First-principles data

BH adsorbed on Ni(111), A = 0.85 nm² by r2SCAN+rVV10//rev-vdW-DF2 (remark: not checked against measurements; the surface itself rearranges; at best metastable in rev-vdW-DF2) → E_f per adsorbate at 23.6 nm⁻² (average, referenced to BH3(g) and H2(g)) -1.17 eV
CH3O overlayer on HfN(100) with both Hf and N exposed, A = 1.03 nm² by rev-vdW-DF2 (remark: not checked against measurements; the program warned about an electronic state) → E_f/adsorbate (mean) at 1.0 per nm², gas references CH4, H2O and H2 -0.74 eV, E_f/adsorbate (mean) at 7.8 per nm², gas references CH4, H2O and H2 -0.86 eV, E_f/adsorbate (mean) at 8.8 per nm², gas references CH4, H2O and H2 -0.82 eV, E_f/adsorbate (mean) at 9.7 per nm², gas references CH4, H2O and H2 -0.70 eV
CHC adsorbed on Ru(0001), A = 1.02 nm² by r2SCAN+rVV10//rev-vdW-DF2 (remark: at best metastable in rev-vdW-DF2; a forced packing, past saturation) → E_f per adsorbate at 10.8 nm⁻² (average, referenced to CH4(g) and H2(g)) 3.73 eV
atomic H adlayer on Al/Ru-terminated RuAl(110), A = 1.01 nm² by RPBE//rev-vdW-DF2 (remark: not checked against measurements) → adlayer formation energy per adsorbate at 15.8/nm², with gas-phase H2 as the reference state -0.40 eV, adlayer formation energy per adsorbate at 17.8/nm², with gas-phase H2 as the reference state -0.37 eV, adlayer formation energy per adsorbate at 21.7/nm², with gas-phase H2 as the reference state -0.33 eV, adlayer formation energy per adsorbate at 23.7/nm², with gas-phase H2 as the reference state -0.30 eV
CH3C overlayer on IrAl(110) with both Al and Ir exposed, A = 1.02 nm² by r2SCAN+rVV10//rev-vdW-DF2 (remark: not checked against measurements) → E_f per adsorbate at 1.0 nm⁻² (average, referenced to CH4(g) and H2(g)) 1.77 eV, E_f per adsorbate at 2.0 nm⁻² (average, referenced to CH4(g) and H2(g)) 1.85 eV, E_f per adsorbate at 2.9 nm⁻² (average, referenced to CH4(g) and H2(g)) 1.93 eV, E_f per adsorbate at 4.9 nm⁻² (average, referenced to CH4(g) and H2(g)) 2.22 eV, E_f per adsorbate at 5.9 nm⁻² (average, referenced to CH4(g) and H2(g)) 2.30 eV, E_f per adsorbate at 7.8 nm⁻² (average, referenced to CH4(g) and H2(g)) 2.41 eV
PtSi(011) (axes b < a < c), Si-terminated, with an atomic F adlayer, A = 1.58 nm² by optB88-vdW//rev-vdW-DF2 (remark: not checked against measurements; the surface itself rearranges; at best metastable in rev-vdW-DF2; may be far too high, as forms that rebuild the surface were set aside) → adlayer formation energy per adsorbate at 11.4/nm², with gas-phase F2 as the reference state -3.75 eV
adlayer of CoCp on Co(0001), A = 0.85 nm² by r2SCAN+rVV10//rev-vdW-DF2 (remark: not checked against measurements; its magnetic state may differ from rev-vdW-DF2's) → adlayer formation energy per adsorbate at 3.5/nm², with bulk Co, gaseous CH4 and gaseous H2 as reference states 5.80 eV, adlayer formation energy per adsorbate at 4.7/nm², with bulk Co, gaseous CH4 and gaseous H2 as reference states 6.16 eV
atomic I overlayer on the Al-terminated (001) plane of theta-phase CuAl2, A = 1.46 nm² by rev-vdW-DF2 (remark: not checked against measurements) → adlayer formation energy per adsorbate at 0.7/nm², with gas-phase I2 as the reference state -1.72 eV, adlayer formation energy per adsorbate at 1.4/nm², with gas-phase I2 as the reference state -1.74 eV, adlayer formation energy per adsorbate at 2.7/nm², with gas-phase I2 as the reference state -1.74 eV, adlayer formation energy per adsorbate at 4.1/nm², with gas-phase I2 as the reference state -1.73 eV, adlayer formation energy per adsorbate at 4.8/nm², with gas-phase I2 as the reference state -1.71 eV, adlayer formation energy per adsorbate at 5.5/nm², with gas-phase I2 as the reference state -1.69 eV